H-saturated Si(110) (one H bonded to each top Si atom) after 6.4 H per nm² has been adsorbed, removal of one surface atom as SiH2(g), 1.25 nm² slab cell / rev-vdW-DF2//r2SCAN+rVV10 (remark: not checked against measurements; a rebuilt layer, which a real surface needn't reach; an upper bound) / minimum removal energy over the sites sampled, any ligands coming from the surface: 2.57 eV
hydroxylated wz-ZnO(0001) with a bridging OH density of 5.6 nm⁻², after HF adsorption to 1.8 nm⁻², removal of one surface atom as ZnF2(g), 1.08 nm² slab cell / r2SCAN+rVV10 (remark: not checked against measurements; a rebuilt layer, which a real surface needn't reach; an upper bound; the polar slab has an unscreened field) / minimum removal energy over the sites sampled, any ligands coming from the surface: 5.02 eV
Br-substituted bixbyite In2O3(111) (initially bare, 3.4 O nm⁻² replaced, 2 Br for each), removal of one surface atom as InBr3(g), 1.78 nm² slab cell / HSE06//r2SCAN+rVV10 (remark: not checked against measurements; a rebuilt layer, which a real surface needn't reach; an upper bound) / minimum removal energy over the sites sampled, any ligands coming from the surface: 1.35 eV
aluminum (111) surface, bare before adsorption, with 7.3 × 10¹⁴ H atoms/cm² adsorbed, removal of one surface atom as AlH3(g), 0.83 nm² slab cell / RPBE//r2SCAN+rVV10 (remark: not checked against measurements; a rebuilt layer, which a real surface needn't reach; an upper bound) / minimum removal energy over the sites sampled, any ligands coming from the surface: 1.17 eV
pristine monoclinic HfO2(-111) slab after adding 6.9 HCl per nm² as adsorbate, removal of one surface atom as H2O(g), 1.31 nm² slab cell / r2SCAN+rVV10 (remark: not checked against measurements; a rebuilt layer, which a real surface needn't reach; an upper bound) / minimum removal energy over the sites sampled, any ligands coming from the surface: 1.40 eV
F-substituted hydroxylated α-Al2O3(0001), initially 15.3 bridging OH per nm², with 10.2 per nm² of them replaced by F, removal of one surface atom as AlF3(g), 1.37 nm² slab cell / HSE06//r2SCAN+rVV10 (remark: not checked against measurements; an upper bound) / minimum removal energy over the sites sampled, any ligands coming from the surface: 3.72 eV
initially bare Si0.5Ge0.5(100), with buckled dimers (p(2×2)), after adsorbing 8.2 Br per nm², removal of one surface atom as SiBr3(g), 1.23 nm² cell / HSE06//r2SCAN+rVV10 (remark: not checked against measurements; a rebuilt layer, which a real surface needn't reach; an upper bound; one random arrangement of the alloy) / minimum removal energy over the sites sampled, any ligands coming from the surface: 1.50 eV
copper (110) surface, bare before adsorption, with 11.2 × 10¹⁴ S atoms/cm² adsorbed, removal of one surface atom as Cu(g), 0.72 nm² slab cell / RPBE//r2SCAN+rVV10 (remark: not checked against measurements; a rebuilt layer, which a real surface needn't reach; an upper bound) / minimum removal energy over the sites sampled, any ligands coming from the surface: 3.13 eV
initially bare TiN(100), after replacing 8.4 N per nm² by 2 O each, removal of one surface atom as Ti(g), 0.71 nm² cell / RPBE//r2SCAN+rVV10 (remark: not checked against measurements; a rebuilt layer, which a real surface needn't reach; an upper bound) / minimum removal energy over the sites sampled, any ligands coming from the surface: 7.30 eV
rearranged form of amorphous InGaZnO4 with OH, after replacing 6.9 OH per nm² by Br, removal of one surface atom as InBr3(g), 1.16 nm² cell / RPBE//r2SCAN+rVV10 (remark: not checked against measurements; a rebuilt layer, which a real surface needn't reach; an upper bound; one patch of a glass that a learned potential made) / minimum removal energy over the sites sampled, any ligands coming from the surface: 1.64 eV
diamond (100) surface, initially bare with (2×1) symmetric dimers, with 23.7 × 10¹⁴ O atoms/cm² adsorbed, removal of one surface atom as CO(g), 1.01 nm² slab cell / rev-vdW-DF2//r2SCAN+rVV10 (remark: not checked against measurements; a rebuilt layer, which a real surface needn't reach; an upper bound; r2SCAN+rVV10's magnetism here may be an artefact) / minimum removal energy over the sites sampled, any ligands coming from the surface: 2.71 eV
AlN(10-10), with one OH on each top Al and one H on each top N, after adsorbing 2.2 HCl per nm², removal of one surface atom as NH3(g), 0.93 nm² slab cell / rev-vdW-DF2//r2SCAN+rVV10 (remark: not checked against measurements; a rebuilt layer, which a real surface needn't reach; an upper bound; the starting surface has a lower form) / minimum removal energy over the sites sampled, any ligands coming from the surface: 1.98 eV
bare buckled-dimer Ge(100), p(2×2) cell, following fluorine adsorption to 1.6 × 10¹⁴ cm⁻², removal of one surface atom as GeF2(g), 1.28 nm² slab cell / HSE06//r2SCAN+rVV10 (remark: not checked against measurements; an upper bound) / minimum removal energy over the sites sampled, any ligands coming from the surface: 3.03 eV
initially bare monoclinic ZrO2 (-111) surface after exchanging 1.5 O nm⁻² for 2 Br apiece, removal of one surface atom as ZrBr4(g), 1.33 nm² slab cell / rev-vdW-DF2//r2SCAN+rVV10 (remark: not checked against measurements; an upper bound) / minimum removal energy over the sites sampled, any ligands coming from the surface: 7.70 eV
initially bare MgO(100), after replacing 2.8 O per nm² by 2 Cl each, removal of one surface atom as MgCl2(g), 1.41 nm² cell / RPBE//r2SCAN+rVV10 (remark: not checked against measurements; a rebuilt layer, which a real surface needn't reach; an upper bound) / minimum removal energy over the sites sampled, any ligands coming from the surface: 1.13 eV
Ir(111), with a quarter layer of O in fcc hollows (2×2), after adsorbing 3.9 Cl per nm², removal of one surface atom as IrCl(g), 1.02 nm² slab cell / rev-vdW-DF2//r2SCAN+rVV10 (remark: not checked against measurements; an upper bound) / minimum removal energy over the sites sampled, any ligands coming from the surface: 7.66 eV
initially clean, siloxane-capped alpha-quartz SiO2(0001) after adsorption of 2.8 × 10¹⁴ HCl molecules/cm², removal of one surface atom as H2O(g), 1.44 nm² slab cell / RPBE//r2SCAN+rVV10 (remark: not checked against measurements; a rebuilt layer, which a real surface needn't reach; an upper bound) / minimum removal energy over the sites sampled, any ligands coming from the surface: 0.55 eV
originally adsorbate-free β-Si3N4(10-10) with 6.0 × 10¹⁴ N atoms/cm² each replaced by 3 F, removal of one surface atom as SiF4(g), 1.32 nm² slab cell / HSE06//r2SCAN+rVV10 (remark: not checked against measurements; a rebuilt layer, which a real surface needn't reach; an upper bound) / minimum removal energy over the sites sampled, any ligands coming from the surface: 2.75 eV